Relaxed structures from a DFT study of C on Ga's site at the Ga core of the Frank partial of vacancy type in GaAs (F-43m)

They can include metastable forms and reference structures, such as a clean host or a free molecule. Learned potentials proposed many of the starting structures, and made any amorphous part.

The defect in the dipole's cell (As308CGa307, charge -1), relaxed in r2SCAN:
616
Lattice="21.3215 -21.2769 -1.8854 20.0624 21.2769 1.9412 0 0 16.0337" pbc="T T T"
Ga 26.275 -1.29 -0.051
As 23.97 -11.869 0.049
Ga 26.29 -11.026 0.026
As 26.297 -8.572 0.026
Ga 21.692 -7.761 0.046
Ga 28.544 -7.595 0.004
Ga 7.867 -6.647 0.047
As 21.694 -5.319 0.039
As 28.538 -5.197 0.001
Ga 23.992 -4.541 0.017
As 7.917 -4.175 0.034
Ga 10.28 -3.62 -0.032
Ga 3.357 -2.957 0.035
As 24.009 -2.112 -0.021
Ga 29.458 -1.696 0.033
As 3.499 -0.47 0.047
As 19.105 -18.347 0.099
Ga 21.49 -17.579 0.099
As 21.582 -15.116 0.076
Ga 23.939 -14.331 0.061
Ga 16.921 -14.132 0.084
As 16.987 -11.661 0.073
Ga 19.334 -10.962 0.065
Ga 12.426 -10.417 0.08
As 19.37 -8.512 0.059
As 12.443 -7.96 0.091
Ga 14.81 -7.398 0.058
As 33.028 -7.372 0.1
Ga 35.262 -6.248 0.071
As 14.841 -4.965 0.057
Ga 17.186 -4.332 0.06
Ga 30.561 -3.813 0.059
As 35.268 -3.732 0.086
Ga 37.628 -2.856 0.077
As 17.224 -1.912 0.081
Ga 19.533 -1.173 0.057
Ga 12.706 -0.596 0.089
As 37.701 -0.359 0.066
As 12.596 1.738 0.862
As 27.639 -1.954 1.845
Ga 9.471 7.595 1.794
As 7.36 6.199 1.941
As 14.094 7.66 1.92
As 9.533 10.057 1.886
Ga 11.669 11.4 1.947
Ga 27.46 -14.269 2.037
As 27.477 -11.764 2.041
Ga 29.686 -10.582 2.023
As 22.843 -8.584 2.047
As 29.769 -8.112 2.036
Ga 25.153 -7.755 2.03
As 25.148 -5.312 2.015
Ga 20.604 -4.455 2.047
Ga 27.398 -4.359 1.97
As 4.508 -3.837 2.037
Ga 6.897 -3.167 2.036
As 20.668 -2.018 2.045
Ga 22.971 -1.253 2.016
As 7.175 -0.651 2.024
Ga 4.815 0.321 2.024
As 22.978 1.177 2.026
Ga 25.287 1.958 1.991
As 4.968 2.825 2.014
Ga 7.375 3.619 2.019
As 25.295 4.362 2.008
As 18.536 4.522 2.04
Ga 27.653 4.883 2.034
Ga 20.826 5.3 2.021
As 34.623 6.464 2.022
As 27.726 7.326 2.014
As 20.846 7.74 1.992
Ga 30.099 7.848 2.006
Ga 23.161 8.474 1.998
Ga 16.341 8.587 1.962
As 30.121 10.307 2.001
As 23.19 10.919 1.986
As 16.31 11.028 1.953
Ga 25.531 11.593 1.992
Ga 18.616 11.865 1.967
As 25.566 14.044 1.982
As 18.641 14.32 1.962
Ga 20.98 15.102 1.971
As 21.049 17.563 1.966
As 22.681 -18.404 2.108
Ga 17.936 -17.498 2.102
As 25.12 -15.137 2.069
As 18.06 -15.019 2.087
Ga 20.42 -14.277 2.08
As 20.479 -11.815 2.068
As 13.543 -11.351 2.074
Ga 22.815 -11.039 2.055
Ga 15.894 -10.726 2.075
As 15.919 -8.274 2.073
As 8.959 -7.577 2.058
Ga 18.266 -7.626 2.064
Ga 11.308 -6.971 2.066
Ga 31.839 -6.618 2.112
As 18.289 -5.189 2.064
As 11.323 -4.486 2.07
Ga 13.732 -4.117 2.064
Ga 34.016 -2.931 2.08
As 13.703 -1.721 2.073
Ga 16.08 -1.076 2.08
As 34.062 -0.338 2.077
Ga 38.948 0.449 2.063
Ga 31.758 0.749 2.145
As 16.251 1.316 2.087
Ga 18.52 2.091 2.055
As 32.101 3.319 2.082
Ga 34.486 3.959 2.05
Ga 13.992 5.267 2.121
As 31.754 -4.055 2.202
As 11.566 4.757 2.534
As 12.74 1.501 3.38
As 10.849 6.896 3.664
Ga 26.408 -1.216 3.833
Ga 12.9 8.287 3.901
As 12.899 10.717 3.923
Ga 26.291 -10.992 4.043
As 26.318 -8.522 4.039
As 12.448 -7.946 4.047
Ga 28.554 -7.472 4.025
As 33.083 -7.459 4.026
As 21.719 -5.301 4.046
As 28.569 -5.046 3.99
Ga 24.019 -4.52 4.016
Ga 3.357 -2.96 4.033
As 24.132 -2.091 3.996
As 3.505 -0.474 4.004
Ga 1.165 0.398 4.002
As 26.364 1.153 4.009
Ga 21.863 2.011 4.037
Ga 15.037 2.115 4.022
As 8.552 2.619 4.046
As 35.621 3.025 4.047
Ga 3.749 3.66 3.999
As 28.754 4.013 4.041
As 21.914 4.447 4.031
Ga 31.119 4.475 4.027
Ga 24.224 5.178 4.037
Ga 17.43 5.347 4.041
As 31.202 6.928 4.017
Ga 33.569 7.462 4.023
As 24.273 7.611 4.001
As 17.439 7.78 3.986
Ga 26.616 8.256 3.99
Ga 19.737 8.585 3.998
As 26.644 10.694 3.991
As 19.751 11.033 3.979
Ga 29.017 11.237 4.004
Ga 15.137 11.778 3.957
Ga 22.078 11.793 3.987
As 15.153 14.253 3.952
As 22.123 14.251 3.978
Ga 24.477 14.964 3.988
Ga 17.47 15.128 3.964
As 17.51 17.596 3.96
Ga 19.875 18.398 3.965
As 19.97 20.876 3.956
As 19.11 -18.345 4.111
Ga 21.495 -17.577 4.113
As 21.586 -15.111 4.088
Ga 23.943 -14.322 4.076
Ga 16.948 -14.104 4.088
As 23.975 -11.853 4.062
As 17.006 -11.639 4.077
Ga 19.351 -10.944 4.073
Ga 12.435 -10.403 4.063
As 19.386 -8.495 4.066
Ga 21.71 -7.745 4.052
Ga 14.813 -7.375 4.084
Ga 7.86 -6.643 4.062
Ga 35.281 -6.257 4.068
As 14.839 -4.936 4.091
Ga 17.19 -4.325 4.072
As 7.901 -4.168 4.066
As 35.288 -3.736 4.059
Ga 37.64 -2.858 4.074
As 17.251 -1.905 4.064
Ga 19.57 -1.17 4.054
Ga 12.704 -0.785 4.131
As 37.714 -0.361 4.067
Ga 8.246 0.115 4.149
Ga 35.356 0.491 4.072
As 19.56 1.262 4.083
As 15.166 4.51 4.083
Ga 10.268 -3.645 4.176
Ga 11.026 3.098 4.246
Ga 30.457 -3.449 4.313
As 30.39 0.096 4.276
As 10.349 -1.224 4.814
Ga 28.593 1.703 4.815
C 29.815 -1.673 5.164
As 27.784 -1.913 5.751
Ga 9.556 7.352 5.788
As 9.595 9.902 5.835
As 7.348 6.161 5.902
As 13.992 7.535 5.938
Ga 11.688 11.327 5.912
Ga 27.494 -14.29 6.047
As 27.492 -11.78 6.034
Ga 29.712 -10.626 5.957
As 29.772 -8.147 6.006
Ga 25.162 -7.732 6.04
Ga 31.921 -6.807 6.03
As 25.155 -5.28 6.03
Ga 27.415 -4.354 5.979
As 4.472 -3.853 6.046
Ga 23.039 -1.27 6.034
Ga 4.667 0.342 6.034
Ga 31.939 0.959 6.039
As 22.942 1.158 6.039
Ga 25.223 1.888 6.026
As 4.952 2.827 6.003
As 32.169 3.457 6.012
Ga 7.375 3.611 6.019
Ga 34.545 4.025 6.04
As 25.346 4.321 6.02
Ga 27.686 5.006 6.008
Ga 20.809 5.288 6.036
As 34.656 6.512 6.033
As 27.715 7.415 6.006
As 20.858 7.731 5.997
Ga 30.105 7.866 6.022
Ga 16.251 8.52 5.98
Ga 23.172 8.473 6.002
As 30.131 10.322 6.012
As 23.191 10.916 5.992
As 16.286 10.982 5.967
Ga 25.536 11.574 6
Ga 18.595 11.844 5.979
As 25.564 14.03 5.994
As 18.632 14.306 5.971
Ga 20.973 15.095 5.978
As 21.048 17.558 5.97
As 22.693 -18.402 6.121
Ga 17.934 -17.491 6.111
As 25.139 -15.137 6.076
As 18.063 -15.009 6.096
Ga 20.422 -14.27 6.09
As 20.484 -11.805 6.078
As 13.54 -11.318 6.082
Ga 22.819 -11.026 6.065
Ga 15.901 -10.728 6.082
As 22.852 -8.567 6.057
As 15.929 -8.283 6.076
As 8.973 -7.582 6.065
Ga 18.274 -7.622 6.072
Ga 11.358 -7.098 6.079
As 18.3 -5.188 6.071
As 11.41 -4.668 6.083
Ga 20.616 -4.453 6.055
As 31.94 -4.337 6.07
Ga 13.745 -4.013 6.097
Ga 6.838 -3.169 6.067
Ga 34.08 -2.982 6.076
As 20.704 -2.022 6.055
As 13.853 -1.567 6.136
Ga 16.203 -1.032 6.079
As 6.924 -0.636 6.085
As 34.112 -0.341 6.072
Ga 38.964 0.45 6.07
As 16.053 1.372 6.127
Ga 18.388 2.108 6.071
As 18.506 4.535 6.065
Ga 13.895 5.086 6.07
As 12.104 3.444 6.381
Ga 30.192 -1.669 7.158
As 10.379 -1.189 7.341
Ga 28.627 1.809 7.284
As 10.704 6.879 7.842
Ga 12.829 8.221 7.934
As 12.87 10.682 7.934
Ga 26.297 -11.007 8.043
As 26.307 -8.545 8.042
Ga 28.545 -7.526 8.021
As 28.509 -5.103 8.021
Ga 24.04 -4.5 8.046
Ga 10.278 -3.621 7.985
As 24.269 -2.075 8.006
Ga 26.633 -1.218 8.008
Ga 8.333 0.211 7.964
Ga 1.163 0.401 8.042
As 30.592 0.524 8.044
As 26.411 1.153 8.023
As 19.567 1.256 8.042
Ga 21.868 2.009 8.044
As 8.584 2.829 8.046
As 35.619 3.04 8.05
Ga 3.769 3.662 8.008
As 28.755 4.107 8.013
As 21.924 4.445 8.031
Ga 31.14 4.471 8.027
Ga 24.233 5.177 8.007
As 31.216 6.932 8.027
Ga 33.575 7.492 8.032
As 24.272 7.609 8.01
As 17.447 7.781 7.981
Ga 26.617 8.246 8.027
Ga 19.743 8.582 7.99
As 26.642 10.685 8.012
As 19.752 11.03 7.984
Ga 29.012 11.236 8.015
Ga 15.112 11.761 7.961
Ga 22.077 11.789 7.993
As 15.147 14.245 7.961
As 22.114 14.244 7.986
Ga 24.464 14.953 7.992
Ga 17.467 15.127 7.972
As 17.511 17.598 7.967
Ga 19.881 18.401 7.973
As 20 20.88 7.963
As 19.107 -18.342 8.118
Ga 21.493 -17.575 8.117
As 21.587 -15.11 8.093
Ga 23.944 -14.323 8.078
Ga 16.948 -14.101 8.099
As 23.978 -11.858 8.065
As 17.007 -11.634 8.089
Ga 19.353 -10.94 8.081
Ga 12.431 -10.41 8.099
As 19.392 -8.489 8.075
As 12.447 -7.954 8.108
Ga 21.717 -7.735 8.063
Ga 14.816 -7.391 8.075
As 33.076 -7.448 8.064
Ga 7.867 -6.649 8.065
Ga 35.281 -6.262 8.08
As 21.736 -5.288 8.057
As 14.849 -4.959 8.074
Ga 17.195 -4.325 8.075
As 7.915 -4.176 8.052
Ga 30.592 -3.833 8.079
As 35.299 -3.737 8.089
Ga 3.356 -2.957 8.052
Ga 37.649 -2.854 8.087
As 17.252 -1.906 8.092
Ga 19.573 -1.177 8.061
Ga 12.699 -0.594 8.105
As 3.5 -0.47 8.063
As 37.718 -0.357 8.077
Ga 35.363 0.503 8.067
As 15.107 4.526 8.113
Ga 17.385 5.351 8.073
Ga 14.949 2.122 8.225
Ga 10.727 4.372 8.157
As 12.593 1.739 8.879
Ga 9.472 7.592 9.801
As 14.09 7.666 9.94
As 9.533 10.052 9.888
Ga 11.692 11.348 9.939
Ga 29.686 -10.59 10.024
As 29.759 -8.125 10.04
As 20.721 -2.014 10.04
Ga 23.05 -1.258 10.002
As 7.173 -0.651 10.041
Ga 4.814 0.322 10.041
As 22.994 1.172 10.043
As 4.968 2.825 10.03
As 32.161 3.46 10.05
Ga 7.374 3.618 10.034
As 25.307 4.344 10.029
Ga 27.655 4.906 10.036
Ga 20.825 5.301 10.032
As 7.36 6.199 9.954
As 34.655 6.513 10.038
As 27.728 7.343 10.023
As 20.846 7.741 10.007
Ga 30.105 7.851 10.033
Ga 23.162 8.474 10.01
Ga 16.338 8.587 9.979
As 30.126 10.311 10.022
As 23.189 10.918 10
As 16.309 11.027 9.971
Ga 25.532 11.591 10.006
Ga 18.615 11.865 9.985
As 25.565 14.042 9.998
As 18.641 14.321 9.98
Ga 20.98 15.103 9.988
As 21.049 17.564 9.983
As 22.678 -18.404 10.126
Ga 17.933 -17.495 10.121
As 25.119 -15.139 10.085
As 18.062 -15.015 10.104
Ga 20.422 -14.276 10.098
Ga 27.46 -14.273 10.05
As 20.481 -11.812 10.085
As 27.477 -11.769 10.054
As 13.546 -11.346 10.092
Ga 22.817 -11.038 10.072
Ga 15.898 -10.721 10.093
As 22.844 -8.582 10.067
As 15.925 -8.269 10.09
Ga 25.154 -7.754 10.053
As 8.961 -7.579 10.077
Ga 18.273 -7.621 10.079
Ga 11.309 -6.971 10.083
Ga 31.894 -6.753 10.066
As 25.151 -5.309 10.054
As 18.301 -5.183 10.078
As 11.324 -4.486 10.086
Ga 20.618 -4.449 10.061
Ga 27.404 -4.364 10.068
As 31.884 -4.25 10.092
Ga 13.732 -4.116 10.079
As 4.507 -3.839 10.054
Ga 6.895 -3.168 10.053
Ga 34.06 -2.945 10.082
As 27.68 -1.955 10.131
As 13.701 -1.719 10.082
Ga 16.078 -1.073 10.08
As 34.088 -0.318 10.074
Ga 38.954 0.454 10.079
Ga 31.9 0.968 10.068
As 16.248 1.32 10.1
Ga 25.308 1.932 10.05
Ga 18.518 2.094 10.064
Ga 34.541 4.025 10.052
As 18.534 4.524 10.053
Ga 13.99 5.272 10.139
As 11.565 4.758 10.551
As 12.738 1.503 11.397
As 10.846 6.898 11.678
Ga 29.518 -1.694 11.905
Ga 12.898 8.289 11.926
Ga 28.522 -7.567 12.05
Ga 26.303 -1.28 12.031
Ga 19.557 -1.169 12.03
As 3.503 -0.475 12.022
Ga 1.163 0.398 12.021
Ga 21.856 2.013 12.045
Ga 15.035 2.119 12.037
Ga 3.747 3.659 12.016
As 21.913 4.449 12.04
Ga 24.223 5.184 12.045
As 31.209 6.917 12.044
Ga 33.571 7.468 12.045
As 24.273 7.615 12.013
As 17.437 7.781 12.004
Ga 26.615 8.261 12.006
Ga 19.735 8.585 12.013
As 12.894 10.719 11.95
As 26.645 10.697 12.007
As 19.749 11.034 11.996
Ga 29.019 11.234 12.026
Ga 15.135 11.774 11.976
Ga 22.076 11.794 12.002
As 15.155 14.25 11.973
As 22.122 14.251 11.996
Ga 24.476 14.962 12.005
Ga 17.471 15.128 11.983
As 17.513 17.597 11.98
Ga 19.877 18.399 11.984
As 19.973 20.877 11.973
As 19.101 -18.348 12.132
Ga 21.489 -17.583 12.132
As 21.579 -15.119 12.106
Ga 23.935 -14.336 12.094
Ga 16.936 -14.116 12.105
As 23.963 -11.872 12.079
As 16.997 -11.65 12.095
Ga 19.342 -10.954 12.089
Ga 26.278 -11.026 12.061
Ga 12.434 -10.407 12.083
As 26.288 -8.57 12.06
As 19.376 -8.505 12.083
As 12.447 -7.949 12.064
Ga 21.699 -7.757 12.072
As 33.073 -7.451 12.07
Ga 14.811 -7.378 12.1
Ga 7.86 -6.642 12.079
Ga 35.279 -6.262 12.086
As 21.704 -5.315 12.068
As 28.522 -5.178 12.055
As 14.836 -4.939 12.105
Ga 24.004 -4.54 12.059
Ga 17.187 -4.327 12.082
As 7.901 -4.167 12.082
Ga 30.565 -3.834 12.107
As 35.289 -3.738 12.084
Ga 3.356 -2.961 12.052
Ga 37.642 -2.854 12.093
As 24.037 -2.111 12.065
As 17.241 -1.907 12.058
Ga 12.705 -0.784 12.143
As 37.715 -0.357 12.084
As 30.542 0.485 12.063
Ga 35.363 0.505 12.074
As 26.38 1.114 12.063
As 19.554 1.262 12.09
As 8.552 2.619 12.063
As 35.616 3.039 12.062
As 28.73 4.087 12.064
As 15.163 4.515 12.102
Ga 31.118 4.454 12.068
Ga 17.429 5.348 12.057
Ga 10.269 -3.645 12.192
Ga 8.247 0.115 12.165
Ga 11.026 3.101 12.265
As 10.351 -1.224 12.83
Ga 28.6 1.789 12.816
Ga 9.555 7.351 13.802
As 9.596 9.9 13.844
As 7.348 6.159 13.917
Ga 11.686 11.333 13.949
Ga 29.721 -10.651 13.977
As 29.783 -8.18 14.023
As 27.712 -1.936 14.019
Ga 22.888 -1.258 14.037
As 22.922 1.169 14.049
Ga 25.207 1.907 14.037
As 4.952 2.826 14.019
Ga 7.375 3.61 14.035
As 25.33 4.336 14.035
Ga 27.664 5.039 14.04
Ga 20.809 5.288 14.048
As 27.71 7.438 14.032
As 13.987 7.543 13.967
As 20.858 7.731 14.012
Ga 30.108 7.848 14.05
Ga 16.249 8.521 14
Ga 23.17 8.477 14.015
As 30.133 10.31 14.034
As 23.19 10.919 14.007
As 16.281 10.983 13.989
Ga 25.536 11.573 14.018
Ga 18.592 11.843 13.998
As 25.565 14.03 14.012
As 18.628 14.306 13.992
Ga 20.97 15.094 13.997
As 21.046 17.558 13.99
As 22.691 -18.405 14.137
Ga 17.921 -17.5 14.132
As 25.137 -15.143 14.094
As 18.051 -15.02 14.114
Ga 20.412 -14.28 14.108
Ga 27.494 -14.299 14.065
As 20.473 -11.817 14.095
As 27.492 -11.794 14.053
As 13.527 -11.341 14.1
Ga 22.809 -11.04 14.083
Ga 15.887 -10.747 14.099
As 22.84 -8.584 14.076
As 15.915 -8.3 14.093
Ga 25.149 -7.75 14.063
As 8.973 -7.582 14.08
Ga 18.259 -7.637 14.088
Ga 11.358 -7.099 14.095
Ga 31.899 -6.76 14.074
As 25.156 -5.304 14.058
As 18.278 -5.202 14.086
As 11.409 -4.669 14.099
Ga 20.59 -4.467 14.069
Ga 27.419 -4.36 14.05
As 31.901 -4.26 14.101
Ga 13.745 -4.015 14.112
As 4.473 -3.853 14.064
Ga 6.839 -3.168 14.084
Ga 34.077 -2.962 14.093
As 20.597 -2.031 14.062
As 13.854 -1.569 14.148
Ga 16.204 -1.033 14.086
As 6.925 -0.635 14.103
As 34.124 -0.352 14.082
Ga 4.667 0.342 14.051
Ga 38.955 0.448 14.092
Ga 31.921 0.842 14.08
As 16.051 1.37 14.14
Ga 18.385 2.107 14.083
As 32.146 3.383 14.065
Ga 34.514 4.003 14.066
As 18.506 4.534 14.079
Ga 13.894 5.092 14.092
As 34.643 6.494 14.052
As 12.102 3.45 14.401
Ga 28.575 1.789 15.294
As 10.383 -1.188 15.357
As 10.699 6.889 15.863
Ga 8.336 0.213 15.981
As 26.354 1.107 16.018
Ga 3.768 3.658 16.025
As 28.714 4.088 16.029
As 21.918 4.45 16.049
Ga 24.223 5.193 16.02
As 24.267 7.621 16.027
As 17.449 7.779 15.998
Ga 12.822 8.236 15.964
Ga 19.744 8.58 16.007
As 12.855 10.705 15.979
As 26.641 10.688 16.035
As 19.752 11.028 16.001
Ga 29.011 11.237 16.03
Ga 15.106 11.767 15.983
Ga 22.077 11.788 16.01
As 15.136 14.25 15.987
As 22.115 14.243 16.003
Ga 24.464 14.953 16.009
Ga 17.459 15.128 15.993
As 17.502 17.599 15.991
Ga 19.876 18.401 15.993
As 19.994 20.879 15.983
Ga 1.161 0.398 16.059
As 30.501 0.471 16.071
Ga 35.339 0.5 16.097
As 19.556 1.258 16.059
Ga 21.854 2.015 16.058
As 8.585 2.832 16.063
As 35.601 3.027 16.074
Ga 31.109 4.395 16.08
As 15.111 4.522 16.13
Ga 17.389 5.348 16.091
As 31.204 6.877 16.056
Ga 33.556 7.463 16.053
Ga 26.613 8.25 16.057
Ga 14.953 2.117 16.243
Ga 10.725 4.38 16.175
